Simulation summary

We ran RPBE//rev-vdW-DF2 on the reaction cyclo[CCCH2CHCHCHCH2CH]* → cyclo[CCCH2CHCHCCH2CH]* + H* on Rh(111) (remark: not checked against measurements) and found that its reaction energy (each species adsorbed separately) is 0.13 eV.
We ran optB88-vdW//rev-vdW-DF2 on splitting of chemisorbed CH$_2$C(CH$_2$)C(CH$_2$)CH$_2$ into adsorbed CH$_2$C(CH)C(CH$_2$)CH$_2$ and a hydrogen adatom on Al-terminated RuAl(100) (remark: not checked against measurements) and found that its reaction energy (each species adsorbed separately) is 1.24 eV.
We ran optB88-vdW//rev-vdW-DF2 on the reaction dmbd* → CH3C(CH)C(CH2)CH3* + H* on Ru(0001) (dmbd: 2,3-dimethylbutadiene) (remark: not checked against measurements) and found that its reaction energy (each species adsorbed separately) is -0.37 eV.
We ran optB88-vdW//rev-vdW-DF2 on SiCl$_2$F(ads) → SiCl$_2$(ads) + F(ads) on Si-terminated tetragonal WSi$_2$(112) (remark: not checked against measurements) and found that its reaction energy (each species adsorbed separately) is -0.21 eV.
We ran rev-vdW-DF2 on the reaction SiHI2* → SiI2* + H* on Co/Si-terminated CoSi(100) (remark: not checked against measurements) and found that its reaction energy (each species adsorbed separately) is -0.05 eV.
We ran RPBE//rev-vdW-DF2 on the loss of one H atom from adsorbed BH$_3$ to the Mo(321) surface, leaving BH$_2$* and H* (remark: not checked against measurements) and found that its reaction energy (each species adsorbed separately) is -0.70 eV.
When the reaction C6H13S* + H2O → HexSH + OH* at a full inhibitor layer of hexanethiol (bound by HexSH → C6H13S* + ½ H2; 6.1 per nm²) on bare W(110) (1.48 nm² cell) is calculated with optB88-vdW//r2SCAN+rVV10 (remark: r2SCAN+rVV10 missed its lab check on layers' densities and losses; the reference surface relaxed to a lower form), the reaction energy (from the separated reactants to the adsorbed products) is 0.41 eV, the reaction energy (from the separated reactants to the separated products) is 2.35 eV and the desorption energy of the gaseous product is 1.94 eV.
We ran ωB97M-V//r2SCAN+rVV10 on the reaction O-H* + MoO2Cl2 → O-MoO2Cl* + HCl at a full inhibitor layer of acetic acid (bound by AcOH + OH* → C2H3O2* + H2O; 3.4 per nm²), less one molecule per cell, on amorphous SiO2 with 4.1 OH per nm² (1.45 nm² cell) (remark: not checked against measurements; one patch of a glass that a learned potential made; the slab has a lower form) and found that its reaction energy (from the separated reactants to the adsorbed products) is -0.37 eV.
When the reaction Hf(NO3)4 → Hf(NO3)3* + NO3* on hydroxylated m-ZrO$_2$(-111) with 4.5 × 10¹⁴ bridging OH/cm² (1.33 nm² supercell) is calculated with rev-vdW-DF2//r2SCAN+rVV10 (remark: not checked against measurements), the reaction energy (from the separated reactants to the adsorbed products, with the surface annealed) is -2.88 eV.
We ran RPBE//r2SCAN+rVV10 on the reaction H* + H* → H2(g) (recombinative desorption) at the two atoms of the upper terrace's last dimer (Si-H and Si-H) on hydrogen-terminated Si(001)-2×1 surface with SB steps in the rebonded configuration (4.73 nm² surface cell) (remark: not checked against measurements; a bare dimer is flat rather than buckled in some state) and found that its reaction energy (to the separated products) is 1.83 eV, its reaction energy (to the adsorbed products, before desorption) is 1.81 eV and its desorption energy of the gaseous product is 0.02 eV.
When the splitting of SiI$_2$CH$_2$CHCH$_2$* into CH$_2$CHCH$_2$* and SiI$_2$* on the CoSi$_2$(111) surface with silicon as the outermost layer is calculated with r2SCAN+rVV10//rev-vdW-DF2 (remark: not checked against measurements), the reaction energy (each species adsorbed separately) is 0.12 eV.
When the reaction Cl* + aniline → NHPh* + HCl on β-Si$_3$N$_4$(0001) slab with surface densities of 6.0 nm⁻² for Cl and 6.0 nm⁻² for NH (1.50 nm² supercell) is calculated with HSE06-D3(BJ)//r2SCAN+rVV10 (remark: not checked against measurements), the reaction energy (from the separated reactants to the adsorbed products) is -0.02 eV, the reaction energy (from the separated reactants to the separated products) is 0.30 eV, the reaction energy (from the separated reactants to the separated products, with the surface annealed) is 0.21 eV and the desorption energy of the gaseous product is 0.32 eV.
We ran rev-vdW-DF2//r2SCAN+rVV10 on the reaction pyrrole → NC4H4* + H* (by N-H scission) on amorphous HfO2 with 6.7 OH per nm² (1.19 nm² cell) (remark: not checked against measurements; one patch of a glass that a learned potential made) and found that its reaction energy (from the separated reactants to the adsorbed products, with the surface annealed) is -0.45 eV.
We ran optB88-vdW//rev-vdW-DF2 on the reaction CH3N* → CH2N* + H* on Co(0001) (remark: not checked against measurements) and found that its reaction energy (each species adsorbed separately) is 0.14 eV.
When the reaction CH3OH* → CH3O* + H* on Ir(211) is calculated with r2SCAN+rVV10//rev-vdW-DF2 (remark: not checked against measurements), the reaction energy (each species adsorbed separately) is -0.87 eV.
We ran optB88-vdW//rev-vdW-DF2 on splitting of chemisorbed COOH into adsorbed CO$_2$ and a hydrogen adatom on Si-terminated Mo$_5$Si$_3$(110) (remark: not checked against measurements) and found that its reaction energy (each species adsorbed separately) is -0.34 eV.
When the reaction TiCl4* + Si* → TiCl3* + SiCl* on Si-terminated C54-TiSi2(111) is calculated with optB88-vdW//rev-vdW-DF2 (remark: this method puts whole depositions too far uphill; the surface itself rearranges), the reaction energy (each species adsorbed separately) is -0.08 eV.
When the reaction CpH* → (Cp)* + H* on Si-terminated TiSi(210) (axes b < c < a) is calculated with RPBE//rev-vdW-DF2 (remark: not checked against measurements), the reaction energy (each species adsorbed separately) is -0.75 eV.
We ran rev-vdW-DF2 on bond scission in Ta(NH$_3$)F$_3$* to give TaF$_3$* and NH$_3$* on the N-terminated ε-TaN(10-11) slab (remark: this method puts whole depositions too far uphill) and found that its reaction energy (each species adsorbed separately) is -0.63 eV.
When the surface reaction SiH$_2$CH$_3$_ads → CH$_3$_ads + SiH$_2$_ads on tetragonal MoSi$_2$(112), Si termination is calculated with optB88-vdW//rev-vdW-DF2 (remark: not checked against measurements), the reaction energy (each species adsorbed separately) is -0.29 eV.
When Al–F scission in adsorbed Al(CH$_3$CH(CH$_2$)CH$_3$)2F yielding surface-bound Al(CH$_3$CH(CH$_2$)CH$_3$)2 and F fragments on Al-terminated γ-TiAl(110) is calculated with RPBE//rev-vdW-DF2 (remark: this method puts whole depositions too far uphill), the reaction energy (each species adsorbed separately) is 0.42 eV.
We ran r2SCAN+rVV10//rev-vdW-DF2 on the surface step Ta(CH$_3$O)$_5$* + H* ⟶ Ta(CH$_3$O)$_4$* + CH$_3$OH* on Al$_3$Ta(110) terminated by Al (remark: this method puts whole depositions too far uphill) and found that its reaction energy (each species adsorbed separately) is 0.73 eV.
We ran rev-vdW-DF2//r2SCAN+rVV10 on the reaction HfCl4 → HfCl3* + Cl* at a full inhibitor layer of (dimethylamino)trimethylsilane (bound by SiMe3(NMe2) → SiC4H12N* + CH3*; 0.9 per nm²) on bare amorphous Al2O3 (1.11 nm² cell) (remark: not checked against measurements; in the adsorbed product the ligand only bridges to the surface; one patch of a glass that a learned potential made) and found that its reaction energy (from the separated reactants to the adsorbed products) is -1.52 eV.
We ran rev-vdW-DF2 on the reaction SiCl* → Cl* + Si* on Si-terminated Mo3Si(110) (remark: not checked against measurements) and found that its reaction energy (each species adsorbed separately) is -0.14 eV.
When the reaction phenol → OPh* + H* (by O-H scission) on bare Cu(111) (0.88 nm² cell) is calculated with RPBE//r2SCAN+rVV10 (remark: not checked against measurements), the reaction energy (from the separated reactants to the adsorbed products) is 1.27 eV.
We ran optB88-vdW//rev-vdW-DF2 on the reaction Al(Me-amd)I* → AlI* + Me-amd* on Al-terminated θ-CuAl2(001) (Me-amd: N,N'-dimethylacetamidinate) (remark: this method puts whole depositions too far uphill) and found that its reaction energy (each species adsorbed separately) is 0.35 eV.
When the reaction OH* + aniline → NHPh* + H2O on Cu$_2$O(100) surface bearing 5.6 bridging OH groups per nm², representing the native oxide of copper (1.43 nm² supercell) is calculated with optB88-vdW//r2SCAN+rVV10 (remark: not checked against measurements), the reaction energy (from the separated reactants to the adsorbed products) is -0.85 eV, the reaction energy (from the separated reactants to the separated products) is -0.32 eV and the desorption energy of the gaseous product is 0.53 eV.
We ran RPBE//rev-vdW-DF2 on Ti(NH$_3$)F$_3$(a) → Ti(NH$_3$)F$_2$(a) + F(a) on TiN(100)-N/Ti (remark: this method puts whole depositions too far uphill) and found that its reaction energy (each species adsorbed separately) is 0.45 eV.